We ran GGA-PBEsol on tetragonal (P42/nmc) ZrO2 (clamped to the polar phase's (101) plane at +1% biaxial strain, in its own lowest orientation) (remark: not checked against measurements) and found that its calculated energy gap is 3.97 eV.